According to r2SCAN+rVV10, the etch step (*Cl)2(*O)2AlCl → the surface without it + AlCl3(g) (AlCl3 leaving; once the site has reacted with 3 HCl) on clean alpha-Al2O3 (1-102) (1.22 nm² slab model) (remark: the saddle covers only part of the step) has an Al···O distance in the TS, shorter of the two bonds that break of 1.74 Å, a transition-state Al-O bond length, longer of the two bonds broken of 3.00 Å, a Cl···Al distance in the TS, shorter of the two bonds that break of 2.41 Å and a transition-state Cl-Al bond length, longer of the two bonds broken of 3.16 Å.